DFT results

Formula; Space group; System; Method; Remark; Result
Ca2MgSn2S5; R-3m, #166; -; r2SCAN; -; clamped-ion permittivity ε∞ computed with the r2SCAN functional 7.38
MnPt5; Cmmm, #65; -; r2SCAN; -; K0 239 GPa
AgCuI2; I-42d, #122; -; HSE06+D3; -; net magnetization 0.00 Bohr magnetons per atom
GeSi2Te4SeS; I212121; -; r²SCAN+rVV10; -; net magnetization 0.00 Bohr magnetons per atom
CoAl2O4; Pnma, #62; -; r²SCAN+U+rVV10; -; K0 171 GPa
cubic Zn2Ti3O8; -; -; r2SCAN; -; net magnetization 0.00 Bohr magnetons per atom
Na3SbBr6; P21/c, #14; -; r²SCAN+rVV10; -; calculated VBM–CBM gap 3.24 eV
PbCd15Ge16N32; P1, #1; -; r²SCANh; -; calculated VBM–CBM gap 1.27 eV
MgHg3Te4; P-43m, #215; -; HSE06; -; "valence band complexity factor Nv*K* from HSE06 1.9; HSE06 hole effective mass along the lightest direction 0.51 m_e; HSE06 hole effective mass along the heaviest direction 0.51 m_e; smallest HSE06 direct gap between the top two valence bands near the band edge 0.00 eV; assured hole Fermi surface complexity factor (HSE06) 1.9; assured DOS mass md* for holes from HSE06 0.77 m_e"
BaAc7Sb5Te2Se; P4/mmm, #123; -; r²SCAN+rVV10, for its lowest face; -; "specific surface energy 0.48 J/m2; work function Φ 1.93 eV"
Cd3(CO3)2; R-3c, #167; -; r2SCAN; -; mean atomic volume 14.6 Å³ per atom
TaCoSi; F-43m, #216; (1 1 1)-oriented surface, non-spin-polarized; r2SCAN; may be polar; E_surf 2.74 J/m2
ZrGe2; P6222; (10-10) surface; r2SCAN; -; E_surf 1.30 J/m2
La2Ni2Se; R-3m, #166; (0001)-oriented surface; r2SCAN; -; E_surf 1.01 J/m2
NbTe2I2; P-1; -; r²SCAN+rVV10; -; "density ρ 5.97 g/cm^3; formation energy ΔEcp relative to the most competing phases 23 meV per atom; atomisation energy per atom 3.41 eV atom⁻¹"
Ca2RhCu3; R-3m, #166; -; r2SCAN; -; enthalpy of formation -0.26 eV atom⁻¹
Pt6Al3Ge2Si; P21, #4; (0 0 1)-oriented surface; r2SCAN; -; E_surf 0.85 J/m2
FrRb11(OCN)11(SeCN); P1, #1; -; r²SCANh; -; net magnetization 0.00 Bohr magnetons per atom
Ba2SrBeO4; C2/c, #15; (0 0 1)-oriented surface, atoms: as cut; r²SCAN+rVV10; -; "semilocal IP 2.18 eV; E_vac − E_CBM (semilocal DFT) -1.10 eV"
SrBi8O13; P1, #1; -; a learned potential, on a structure that the potential relaxed and DFT didn't; -; "volume of the MLFF-optimized structure without DFT optimization 17.91 Å³ per atom; formation energy from a machine-learning potential on its own relaxed structure without DFT relaxation -1.336 eV atom⁻¹; ML-potential decomposition energy (negative if stable, structure relaxed by the potential and not by DFT) 50 meV per atom"
NaMg2InTe4; Pmn21, #31; -; the study of doping limits (r²SCAN+rVV10, against HSE06's band edges); -; "p-type doping limit above the VBM 1.02 eV; depth of the n-type pinning level below the bottom of the conduction band 0.80 eV; doping limit (lesser of n-type and p-type) 0.80 eV"
BeGaAsTe; Pmn21, #31; -; r²SCAN+rVV10; -; net magnetization 0.00 Bohr magnetons per atom
RbAg2Au3; P6/mmm, #191; -; r2SCAN; -; net magnetization 0.00 Bohr magnetons per atom
ZrTaSi2PS; P4/nmm, #129; -; r2SCAN; -; "flatness of the equilibrium crystal shape 2.58; surface area fraction of the dominant form on the equilibrium crystal shape 53 %; average surface energy of the equilibrium crystal shape 1.00 J/m2; 5 nm particle formation energy -0.789 eV atom⁻¹; Wulff shape sphericity Ψ 0.79"